DFT results

Formula; Case; Theory; Remark; Result
Rh–Lu pair (neutral atoms, isolated); lowest electronic state found, unrestricted calculation; scalar-relativistic LDA; unlike r2SCAN's; difference between the numbers of majority- and minority-spin electrons at 0.8 Å 0.00
Zn–Bi pair (neutral atoms, isolated); lowest electronic state found, unrestricted calculation; scalar-relativistic r²SCAN; -; "difference between the numbers of majority- and minority-spin electrons at 2.6 Å 3; difference between the numbers of majority- and minority-spin electrons at 2.8 Å 3"
an isolated pair of neutral Na and Rh atoms; lowest electronic state found, spin-unrestricted; scalar-relativistic r²SCAN; -; "difference between the numbers of majority- and minority-spin electrons at 0.2 Å 2; difference between the numbers of majority- and minority-spin electrons at 0.25 Å 2; difference between the numbers of majority- and minority-spin electrons at 0.3 Å 0.00; difference between the numbers of majority- and minority-spin electrons at 0.35 Å 0.00; difference between the numbers of majority- and minority-spin electrons at 0.4 Å 0.00; difference between the numbers of majority- and minority-spin electrons at 0.45 Å 0.00"
Zr–Bi pair (neutral atoms, isolated); lowest electronic state found, unrestricted calculation; scalar-relativistic LDA; unlike r2SCAN's; "difference between the numbers of majority- and minority-spin electrons at 0.4 Å 1; difference between the numbers of majority- and minority-spin electrons at 1.8 Å 1; difference between the numbers of majority- and minority-spin electrons at 2 Å 1"
Xe–Ta pair (neutral atoms, isolated); lowest electronic state found, unrestricted calculation; scalar-relativistic PBE0; unlike r2SCAN's; "difference between the numbers of majority- and minority-spin electrons at 0.5 Å 3; difference between the numbers of majority- and minority-spin electrons at 1.8 Å 3; difference between the numbers of majority- and minority-spin electrons at 2 Å 3; difference between the numbers of majority- and minority-spin electrons at 2.2 Å 3; difference between the numbers of majority- and minority-spin electrons at 2.6 Å 3; difference between the numbers of majority- and minority-spin electrons at 2.8 Å 3"
Nb–Hg pair (neutral atoms, isolated); lowest electronic state found, unrestricted calculation; scalar-relativistic r²SCAN; spin-contaminated, so the true ground state's may differ; difference between the numbers of majority- and minority-spin electrons at 0.4 Å 1
free pair of neutral helium atoms; lowest electronic state found, unrestricted calculation; scalar-relativistic CCSD(T); unlike r2SCAN's; difference between the numbers of majority- and minority-spin electrons at 0.35 Å 2
Cr–Mo pair (neutral atoms, isolated); lowest electronic state found, unrestricted calculation; scalar-relativistic r²SCAN; -; "difference between the numbers of majority- and minority-spin electrons at 0.25 Å 0.00; difference between the numbers of majority- and minority-spin electrons at 0.3 Å 2; difference between the numbers of majority- and minority-spin electrons at 0.35 Å 2; difference between the numbers of majority- and minority-spin electrons at 0.4 Å 2; difference between the numbers of majority- and minority-spin electrons at 0.45 Å 2; difference between the numbers of majority- and minority-spin electrons at 0.6 Å 2"